First-principles data

1. (11-20) MgCdZnSe3 surface (P3m1), t_film = 10.4 Å: rSCAN computed energy gap 2.20 eV
2. TlInTe (Cmc21): hybrid DFT (HSE06) computed energy gap 0.00 eV
3. Cd3Hg2S4Se (I-4m2), (100) surface, 4.2 Å film: hybrid DFT (HSE06) surface energy per unit area 0.24 J/m²
4. Zr3RhCu2Al3 (P31m), neutral B interstitial, 27-atom cell, from the pure elements: AM05 (remark: doubtful: it includes the strain energy of another functional's geometry) E_f 0.53 eV